Task: estimate the DFT-HSE06 result for N at the O position in cubic HfW2O8 (12b position, fractional coordinates 0.04, 0.81, 0.82).
Answer: (3+/2+) charge transition level above the VBM 2.14 eV and (3+/2+) charge transition level below the CBM 3.30 eV

Q: What does DFT-r2SCAN give for Ni8N(111) surface (space group #225) (4 Ni termination above 4 Ni)?
A: The electron work function is 4.83 eV.

Q: What does r2SCAN with HSE06 band edges give for Nb at the Hf position in Na5Hf2F13 (space group #12)?
A: The FWHM at 300 K of the luminescence from hole capture by a centre of charge 0 is 0.81 eV.

Q: What does r2SCAN with HSE06 band edges give for Sn vacancy in MgSn2O5 (space group Cmcm) (in the growth that favours it most) (remark: further charges may be stable)?
A: The formation energy in the +1 charge state with the Fermi level at the valence band maximum is 5.26 eV, the formation energy in the 0 charge state with the Fermi level at the valence band maximum is 6.66 eV, the formation energy in the -1 charge state with the Fermi level at the valence band maximum is 8.87 eV, the formation energy in the -2 charge state with the Fermi level at the valence band maximum is 11.46 eV, the formation energy in the -3 charge state with the Fermi level at the valence band maximum is 14.19 eV and the formation energy in the -4 charge state with the Fermi level at the valence band maximum is 17.99 eV.